First-principles data

- biaxially strained (−3.0%) clean Si(001)-(2×1), reaction Ge (adatom) + Si (top layer) → Ge (top layer) + Si (adatom) (incorporation of an adatom), 2.22 nm² surface cell: r²SCAN+rVV10 (remark: not checked against measurements) incorporation energy (negative if favourable) 0.05 eV